Simulation summary

NaBa₂Ca₂B₃N₆ (space group C2/m) / r2SCAN meta-GGA / density ρ 3.77 g/cm3 / energy above the lowest-energy combination of other phases 7 meV per atom / crystal binding energy relative to isolated atoms 5.27 eV per atom
LiMn₂FeO₆ (space group C2/m) / r²SCAN+U / weighted surface energy of the Wulff shape 0.65 J m⁻² / fraction of the Wulff shape covered by the predominant {hkl} family 57 % / Wulff shape flatness 3.29 / elongation of the Wulff shape 1.05 / sphericity Ψ of the equilibrium particle shape 0.71 / nanoparticle formation energy (size 5 nm) -1.784 eV per atom